Calculated properties

slab model of the orthorhombic Pca21 HfO2 (101) surface (free-standing, 6 cation layers), spontaneous polarization along c, positive termination gains 1 F⁻ and negative termination has 1 O swapped for F, both per 36 Å² by one-shot HSE06 on r2SCAN+rVV10 orbitals and geometries (remark: this method missed its lab check; the k-mesh can miss a band edge) => ionization energy from the bulk VBM at the positive polar surface 8.08 eV, IE from the bulk valence band edge (P⁻ face) 8.49 eV
a free-standing (010) film of 6 cation layers cut from monoclinic (P21/c) ZrO2, with 2 NH3 taken up on each face per 27 Å² cell by HSE06 on r2SCAN+rVV10 geometries (remark: this method missed its lab check; sensitive to the arrangement of H; the k-mesh can miss a band edge) => average bulk-referenced IP of the two surfaces 5.49 eV
slab model of the orthorhombic Pca21 Hf0.5Zr0.5O2 (101) surface (free-standing, 6 cation layers), polarization along the c axis, alternating Hf/Zr layers, per 37 Å² surface cell: 3 adsorbed H2O per side, 1 H⁺ moved from the positive to the negative side by one-shot HSE06 on r2SCAN+rVV10 orbitals and geometries (remark: not checked against measurements; sensitive to the arrangement of H; the k-mesh can miss a band edge) => ionization energy at the positive polar face 7.61 eV, IP on the negative side of the polarization 6.36 eV, χ (P⁺ surface) 2.05 eV, E_vac − E_CBM at the negative polar face 0.79 eV, computed energy gap (counting any surface states) 5.6 eV